Simulation summary

Y2Pd2Pt4Si [C2/m]; GGA-PBEsol; mean atomic volume 17.2 Å3/atom